## BaF6Pb2 (space group P-6, no. 174)
an optimally tuned hybrid with spin-orbit coupling results
calculated bandgap: 6.37 eV